Hf2MnRh (P4/mmm) by r²SCAN+rVV10 → density of states within about 0.4 eV of the Fermi energy 0.341 states/eV per atom
orthorhombic PbZrO3, tin incorporated on the lead sublattice (8-fold site), 1 in 8 by DFT-PBEsol → ΔE_sub 0.07 eV
rhombohedral perovskite LaCuO3, germanium incorporated on the copper sublattice, 1 in 8 by PET-MAD-S 1.6 (machine-learned potential) → ΔE_sub -3.36 eV
hexagonal SrTiSn3 (No. 194), niobium incorporated on the titanium sublattice, 1 in 6 by optB88-vdW → density of states within about 0.4 eV of the Fermi energy 0.582 states/eV per atom
tetragonal SrAg5In (No. 119), (100) slab, 10.8 Å film by r²SCAN+D4 → work function φ 3.99 eV
orthorhombic CoNiSi (No. 62), (001) slab, 3.5 Å film by DFT-r2SCAN (remark: doubtful) → surface energy per unit area 2.16 J m-2
monoclinic Cd3Zn5S5Se3 (No. 6), bismuth incorporated on the zinc sublattice (site 3 of 5), 1 in 10 by DFT-HSE06 → calculated largest energy gap near the Fermi level 0.956 eV, calculated highest occupied to lowest unoccupied eigenvalue gap 0.525 eV, total magnetization of the cell 1 μ_B, maximum spin magnetic moment on a single atom 0.316 μ_B
trigonal InSnSb (No. 156), (11-20) slab, 8.6 Å film by r²SCAN+SOC (remark: doubtful: it includes the strain energy of another functional's geometry) → surface energy per unit area 0.39 J m-2
monoclinic Mg6ZnGa (No. 12), neutral boron at an interstitial site, 32-atom cell by DFT-r2SCAN → density of states within about 0.4 eV of the Fermi energy 0.347 states/eV per atom
rhombohedral Ga2Al2NP3 (No. 160) by DFT-HSE06 → calculated largest energy gap near the Fermi level 0.786 eV, calculated highest occupied to lowest unoccupied eigenvalue gap 0.786 eV
trigonal HfSeTe (No. 164), nanosheet, 2 layers by r²SCAN+D3(BJ) → E_vac − E_CBM 4.77 eV
orthorhombic KTlHgSnTe4 (No. 23) by MACE-MPA-0 (machine-learned potential) → E_form -0.43 eV atom⁻¹
wurtzite-derived ZnSiN2, gold incorporated on the silicon sublattice, 1 in 8 by DFT-HSE06 → cell parameter a 5.328 Å, unit-cell edge length b 6.309 Å, c-axis length 5.086 Å, ⟨dNN⟩ (dopant site, 4-fold coordination) 2.083 Å, change in average atomic volume 3.768 %
cubic CsRbHgTe (No. 216), antimony incorporated on the tellurium sublattice, 1 in 8 by TASK (remark: doubtful: differences from other cells or methods may come from unequal k-meshes, smearings or other settings) → maximum spin magnetic moment on a single atom 0.296 μ_B
cubic CaIrP (No. 198), (001) slab, 6.1 Å film by DFT-HSE06 → calculated energy gap 0.00 eV
HfTa4C5 (I4/m) by DFT-r2SCAN → calculated energy gap 0.00 eV
orthorhombic Sc2WBiO8 (No. 65), (010) slab, 6.9 Å film by DFT-HSE06 (remark: doubtful) → work function φ 6.26 eV
tetragonal Fe2Pt3Ni (No. 123), (110) slab, 3.8 Å film by PBEsol+DMFT → maximum long-time d-shell magnetic moment in the paramagnetic phase 3.011 μ_B, largest instantaneous d-shell moment m_inst 3.125 μ_B
triclinic ordered Mg0.5Hg0.5Se (No. 1), neutral mercury vacancy defect (site 1 of 2), 32-atom cell, from the pure elements by r²SCAN+SOC (remark: doubtful: it includes the strain energy of another functional's geometry) → defect formation enthalpy ΔHf 1.81 eV
NaSrAs (F-43m), (110) surface, 7.6 Å film by MACE-MPA-0 (machine-learned potential) → surface energy per unit area 0.52 J m-2
tetragonal Mo9PtNiCu (No. 99), niobium incorporated on the molybdenum sublattice (next to 8 Mo and 4 Ni), 1 in 36 by SCAN+rVV10 (remark: doubtful: it includes the strain energy of another functional's geometry) → ΔE_sub -0.10 eV
monoclinic SrTlO2Br (No. 11), (010) slab, 4.4 Å film by HSE03 (remark: doubtful: it includes the strain energy of another functional's geometry) → surface energy per unit area 0.33 J m-2
monoclinic Pt2Ag (No. 11) by DFT-r2SCAN → minimum interatomic distance 2.744 Å
orthorhombic Mg2Cd5HgS8 (No. 42) by DFT-PBEsol → E_form -0.78 eV atom⁻¹
CaYCu2Ga4 (Amm2), (010) surface, 10.6 Å film by HSEsol → calculated energy gap 0.00 eV
rhombohedral CuInSi2O6 (No. 146), cadmium incorporated on the copper sublattice, 1 in 4 by DFT-PBEsol → ΔE_sub 0.34 eV
phi-Mn3Al10 by DFT-r2SCAN → density of states within about 0.4 eV of the Fermi energy 0.391 states/eV per atom, near-EF spin polarization -15.63 %, maximum spin magnetic moment on a single atom 2.089 μ_B
orthorhombic NbMoPt2Al4 (No. 25), neutral platinum vacancy defect (next to 6 Al, 4 Nb and 2 Pt), 32-atom cell by v2-sregTM → density of states within about 0.4 eV of the Fermi energy 0.557 states/eV per atom
Cd4SnS4Se (R3m), neutral Cd vacancy (site 1 of 4), 30-atom cell, from the pure elements by DFT-r2SCAN → defect formation enthalpy ΔHf 1.18 eV
orthorhombic Rh5GaS8 (No. 22), nitrogen incorporated on the sulfur sublattice (next to 1 Ga and 3 Rh), 1 in 16 by rMS-RPBEl → density of states within about 0.4 eV of the Fermi energy 0.386 states/eV per atom
monoclinic Rb4HCl2Br (No. 10), neutral chlorine vacancy defect (site 1 of 2), 32-atom cell by DFT-r2SCAN → total magnetization of the cell 1 μ_B, maximum spin magnetic moment on a single atom 0.023 μ_B
γ-Sn3N4 by DFT-r2SCAN → average volume per atom 13.2 Å3/atom